First-principles data

| formula | case | functional | remark | result |
|---|---|---|---|---|
| iPrOH adsorbed on β-Si3N4(0001) with 6.0 OH and 6.0 NH per nm² | coverage 0.67 per nm², intact | r2SCAN+rVV10 | not checked against measurements; the surface is metastable, as it has a lower form | adsorption energy (negative if bound) -0.85 eV |
| MoCl$_{5}$ on Ru(0001)-(1×1)-H with H in fcc hollow sites | molecular adsorption, coverage 0.99 nm⁻² | vdW-DF2 | not checked against measurements | adsorption energy (negative if bound) -0.67 eV |
| ZrCl4 adsorbed on hydroxylated α-Al2O3(0001), with 15.3 bridging OH per nm² | coverage 0.73 per nm², intact | r2SCAN+rVV10 | not checked against measurements | adsorption energy (negative if bound) -2.69 eV |
| adsorbed SiF$_{3}$CH$_{3}$ on the Ni-terminated (100) surface of δ-Ni$_{2}$Si (axis convention b < a < c) | - | optB88-vdW//rev-vdW-DF2 | the same calculation in rev-vdW-DF2 missed its lab check | adsorption energy (negative if bound) -0.51 eV; formation energy (against CH4(g), SiH4(g), HF(g) and H2(g)) -4.53 eV |